DFT results

rhombohedral Ca$_4$TeSe$_3$ (R3m, #160) by r²SCAN => electronic dielectric permittivity ε$_{el}$ (r2SCAN meta-GGA) 3.77
RbLaNb2O7 (Imma) by r²SCAN => electronic dielectric permittivity ε$_{el}$ (r2SCAN meta-GGA) 4.15
tetragonal CuGa$_3$As$_2$Te$_2$ (P$\bar{4}$m2, #115) by r²SCAN => electronic dielectric permittivity ε$_{el}$ (r2SCAN meta-GGA) 12.24
perovskite neodymium scandate by r²SCAN => electronic dielectric permittivity ε$_{el}$ (r2SCAN meta-GGA) 4.53
tetragonal ZnIn$_2$SnP$_4$ (I$\bar{4}$, #82) by r²SCAN => electronic dielectric permittivity ε$_{el}$ (r2SCAN meta-GGA) 10.14
wurtz-stannite Ag2HgGeS4 (Pmn21) by r²SCAN => electronic dielectric permittivity ε$_{el}$ (r2SCAN meta-GGA) 7.38
TlCu2TaS4 (Ama2) by r²SCAN => electronic dielectric permittivity ε$_{el}$ (r2SCAN meta-GGA) 6.39
orthorhombic sodium tetrafluoroaluminate (NaAlF$_4$) (Cmcm, #63) by r²SCAN => electronic dielectric permittivity ε$_{el}$ (r2SCAN meta-GGA) 1.83
BaCu2O2 (I41/amd) by r²SCAN => electronic dielectric permittivity ε$_{el}$ (r2SCAN meta-GGA) 5.51
hexagonal MgMoN$_2$ (P6$_3$/mmc, #194) by r²SCAN => electronic dielectric permittivity ε$_{el}$ (r2SCAN meta-GGA) 11.17
CaZn2Se3 (Cc) by r²SCAN => electronic dielectric permittivity ε$_{el}$ (r2SCAN meta-GGA) 5.42
icosahedral boron arsenide (B$_6$As) by r²SCAN => electronic dielectric permittivity ε$_{el}$ (r2SCAN meta-GGA) 7.40
CuCdGaS3 (Cm) by r²SCAN => electronic dielectric permittivity ε$_{el}$ (r2SCAN meta-GGA) 7.12
tetragonal Cu$_2$MgSiS$_4$ (I$\bar{4}$2m, #121) by r²SCAN => electronic dielectric permittivity ε$_{el}$ (r2SCAN meta-GGA) 6.08
tetragonal MgHgZn$_2$Se$_4$ (I$\bar{4}$2m, #121) by r²SCAN => electronic dielectric permittivity ε$_{el}$ (r2SCAN meta-GGA) 6.51
cubic BaF2 (Fm-3m) by r²SCAN => electronic dielectric permittivity ε$_{el}$ (r2SCAN meta-GGA) 2.27; vs experiment: electronic permittivity = 2.16
CdSiP2 (I-42d) by r²SCAN => electronic dielectric permittivity ε$_{el}$ (r2SCAN meta-GGA) 9.60
stannite CuZn$_2$InS$_4$ by r²SCAN => electronic dielectric permittivity ε$_{el}$ (r2SCAN meta-GGA) 6.57
Sc4C3 (I-43d) by r²SCAN => electronic dielectric permittivity ε$_{el}$ (r2SCAN meta-GGA) 16.19
tetragonal LiMgBN$_2$ (I$\bar{4}$m2, #119) by r²SCAN => electronic dielectric permittivity ε$_{el}$ (r2SCAN meta-GGA) 2.99
monoclinic Zn$_4$O(AsO$_4$)$_2$ (P2$_1$/c, #14) by r²SCAN => electronic dielectric permittivity ε$_{el}$ (r2SCAN meta-GGA) 3.51
rhombohedral Li$_3$Nb$_3$TeO$_{12}$ (R3, #146) by r²SCAN => electronic dielectric permittivity ε$_{el}$ (r2SCAN meta-GGA) 4.96
monoclinic Nb$_9$O$_{21}$(AsO$_4$) (C2, #5) by r²SCAN => electronic dielectric permittivity ε$_{el}$ (r2SCAN meta-GGA) 5.01
trigonal MgZn$_4$O$_5$ (P3m1, #156) by r²SCAN => electronic dielectric permittivity ε$_{el}$ (r2SCAN meta-GGA) 3.95
orthorhombic Sr$_2$Al$_2$SiO$_7$ (Cmm2, #35) by r²SCAN => electronic dielectric permittivity ε$_{el}$ (r2SCAN meta-GGA) 2.80
CdCN2 (R-3m) by r²SCAN => electronic dielectric permittivity ε$_{el}$ (r2SCAN meta-GGA) 4.14
Li2Sr2Si5O13 (P-1) by r²SCAN => electronic dielectric permittivity ε$_{el}$ (r2SCAN meta-GGA) 2.55
tetragonal Mg$_2$CdZn$_2$S$_5$ (I$\bar{4}$m2, #119) by r²SCAN => electronic dielectric permittivity ε$_{el}$ (r2SCAN meta-GGA) 4.70
Li2CaGeO4 (I-42m) by r²SCAN => electronic dielectric permittivity ε$_{el}$ (r2SCAN meta-GGA) 3.13
rhombohedral TbHI$_2$ (R3m, #160) by r²SCAN => electronic dielectric permittivity ε$_{el}$ (r2SCAN meta-GGA) 4.85
tetragonal LiBe$_2$GaTe$_4$ (I$\bar{4}$2m, #121) by r²SCAN => electronic dielectric permittivity ε$_{el}$ (r2SCAN meta-GGA) 7.08
monoclinic TlV$_3$O$_9$ (C2/c, #15) by r²SCAN => electronic dielectric permittivity ε$_{el}$ (r2SCAN meta-GGA) 3.85